Computed values

r2SCAN-D4/SMD//B3LYP-D4 with no outer waters run on the aqueous equilibrium [TaO(OH)3(H2O)2] + C3H7NO2 ⇌ [Ta(C3H7NO2)(OH)5] + H2O, ligand, in any protonation state: β-alaninate (remark: not checked against measurements, and ωB97M-V/SMD's mean absolute error on binding constants is 8.1 log units) finished: log10(K_eq) at T = 25 °C = 4.5